First-principles data

amorphous In-Ga-Zn oxide (In:Ga:Zn = 5:1:3), 12 O atoms (those within 4 Å of the defect) at an O vacancy holding one H (charge -1; as H on metal; the missing O was bonded to 1 In, 1 Ga and 1 Zn; nearest metals Zn at 1.5 Å, In at 2.1 Å, Ga at 2.5 Å, Zn at 3.3 Å and Zn at 3.4 Å) | r²SCAN (remark: not checked against measurements; a learned potential made the glass; it may ionize in a larger cell; metals trap two of the electrons, and in HSE06 such forms are almost never as stable as charge +1; without the cell's charged background, about 0.2 eV higher per unit of positive charge) | mean initial-state O 1s core-level shift (CLS) in binding energy vs. the same atoms without the defect: -0.27 eV
non-crystalline In–Ga–Zn oxide with [In]:[Ga]:[Zn] = 2:1:3, 13 O atoms (those within 4 Å of the defect) at an O vacancy holding one H (charge -1; as H on metal; the missing O was bonded to 2 In and 1 Ga; nearest metals Ga at 2.0 Å, In at 2.4 Å, In at 2.4 Å, Zn at 3.1 Å and Ga at 3.1 Å) | r²SCAN (remark: not checked against measurements; a learned potential made the glass; it may ionize in a larger cell; metals trap two of the electrons, and in HSE06 such forms are almost never as stable as charge +1; includes a lasting rearrangement of the glass; without the cell's charged background, about 0.2 eV higher per unit of positive charge) | mean initial-state O 1s core-level shift (CLS) in binding energy vs. the same atoms without the defect: -0.02 eV
non-crystalline In–Ga–Zn oxide with [In]:[Ga]:[Zn] = 5:1:6, 9 O atoms (those within 4 Å of the defect) at an O vacancy (charge +2; the missing O was bonded to 3 In and 1 Ga; nearest metals In at 2.4 Å, In at 2.5 Å, Ga at 2.6 Å, In at 2.8 Å and Zn at 3.4 Å) | r²SCAN (remark: not checked against measurements; a learned potential made the glass; without the cell's charged background, about 0.2 eV higher per unit of positive charge) | mean initial-state O 1s core-level shift (CLS) in binding energy vs. the same atoms without the defect: 0.31 eV
non-crystalline In–Ga–Zn oxide with [In]:[Ga]:[Zn] = 3:1:1, 12 O atoms (those within 4 Å of the defect) at interstitial H (charge -1; as H on metal; nearest metals In at 1.8 Å, In at 2.2 Å, In at 2.8 Å, Ga at 3.6 Å and In at 3.6 Å) | r²SCAN (remark: not checked against measurements; a learned potential made the glass; the structure isn't a minimum in HSE06; usually not the lowest form at this charge; includes a lasting rearrangement of the glass; without the cell's charged background, about 0.2 eV higher per unit of positive charge) | mean initial-state O 1s core-level shift (CLS) in binding energy vs. the same atoms without the defect: 0.00 eV
amorphous InGaO_x (In/Ga = 1/2), 11 O atoms (those within 4 Å of the defect) at an O vacancy holding one H (charge +1; as H on metal; the missing O was bonded to 2 In and 1 Ga; nearest metals Ga at 1.7 Å, In at 2.1 Å, In at 2.3 Å, Ga at 3.4 Å and Ga at 3.5 Å) | r²SCAN (remark: not checked against measurements; a learned potential made the glass; without the cell's charged background, about 0.2 eV higher per unit of positive charge) | mean initial-state O 1s core-level shift (CLS) in binding energy vs. the same atoms without the defect: 0.29 eV
amorphous GaZnO_x (Ga/Zn = 5/1), 10 non-hydroxyl O atoms (those within 4 Å of the defect) at interstitial H (charge -1; as a hydroxyl; nearest metals Ga at 2.4 Å, Ga at 2.5 Å, Ga at 2.5 Å, Ga at 2.7 Å and Ga at 2.9 Å) | r²SCAN (remark: not checked against measurements; a learned potential made the glass; metals trap two of the electrons; includes a lasting rearrangement of the glass; without the cell's charged background, about 0.2 eV higher per unit of positive charge) | mean initial-state O 1s core-level shift (CLS) in binding energy vs. the same atoms without the defect: -0.09 eV
non-crystalline In–Ga–Zn oxide with [In]:[Ga]:[Zn] = 2:3:1, 12 non-hydroxyl O atoms (those within 4 Å of the defect) at interstitial H (charge +1; as a hydroxyl; nearest metals Ga at 2.3 Å, Ga at 2.5 Å, Ga at 2.5 Å, Ga at 2.9 Å and Zn at 3.0 Å) | r²SCAN (remark: not checked against measurements; a learned potential made the glass; includes a lasting rearrangement of the glass; without the cell's charged background, about 0.2 eV higher per unit of positive charge) | mean initial-state O 1s core-level shift (CLS) in binding energy vs. the same atoms without the defect: 0.18 eV
amorphous InGaO_x (In/Ga = 3/1), 11 O atoms (those within 4 Å of the defect) at an O vacancy (charge +2; the missing O was bonded to 3 In; nearest metals In at 2.2 Å, In at 2.3 Å, In at 2.4 Å, Ga at 3.6 Å and Ga at 3.8 Å) | r²SCAN (remark: not checked against measurements; a learned potential made the glass; includes a lasting rearrangement of the glass; without the cell's charged background, about 0.2 eV higher per unit of positive charge) | mean initial-state O 1s core-level shift (CLS) in binding energy vs. the same atoms without the defect: 0.27 eV
amorphous GaZnO_x (Ga/Zn = 1/2), 11 non-hydroxyl O atoms (those within 4 Å of the defect) at interstitial H (charge -1; as a hydroxyl; nearest metals Ga at 2.3 Å, Zn at 2.4 Å, Ga at 2.6 Å, Ga at 2.7 Å and Zn at 2.8 Å) | r²SCAN (remark: not checked against measurements; a learned potential made the glass; it may ionize in a larger cell; metals trap two of the electrons, and in HSE06 such forms are almost never as stable as charge +1; without the cell's charged background, about 0.2 eV higher per unit of positive charge) | mean initial-state O 1s core-level shift (CLS) in binding energy vs. the same atoms without the defect: 0.00 eV
amorphous GaZnO_x (Ga/Zn = 1/5), 12 O atoms (those within 4 Å of the defect) at an O vacancy holding one H (charge +1; as H on metal; the missing O was bonded to 1 Ga and 2 Zn; nearest metals Ga at 1.7 Å, Zn at 1.9 Å, Zn at 2.1 Å, Ga at 3.2 Å and Zn at 3.2 Å) | r²SCAN (remark: not checked against measurements; a learned potential made the glass; without the cell's charged background, about 0.2 eV higher per unit of positive charge) | mean initial-state O 1s core-level shift (CLS) in binding energy vs. the same atoms without the defect: 0.15 eV
non-crystalline In–Ga–Zn oxide with [In]:[Ga]:[Zn] = 3:2:1, 12 non-hydroxyl O atoms (those within 4 Å of the defect) at interstitial H (charge -1; as a hydroxyl; nearest metals In at 2.6 Å, Zn at 2.6 Å, In at 2.7 Å, Ga at 2.8 Å and Ga at 3.0 Å) | r²SCAN (remark: not checked against measurements; a learned potential made the glass; it may ionize in a larger cell; metals trap two of the electrons, and in HSE06 such forms are almost never as stable as charge +1; without the cell's charged background, about 0.2 eV higher per unit of positive charge) | mean initial-state O 1s core-level shift (CLS) in binding energy vs. the same atoms without the defect: -0.01 eV
amorphous In-Ga oxide (In:Ga = 1:5), 12 O atoms (those within 4 Å of the defect) at an O vacancy (charge +2; the missing O was bonded to 1 In and 2 Ga; nearest metals In at 2.3 Å, Ga at 2.5 Å, Ga at 2.9 Å, Ga at 3.1 Å and Ga at 3.3 Å) | r²SCAN (remark: not checked against measurements; a learned potential made the glass; includes a lasting rearrangement of the glass; without the cell's charged background, about 0.2 eV higher per unit of positive charge) | mean initial-state O 1s core-level shift (CLS) in binding energy vs. the same atoms without the defect: -0.11 eV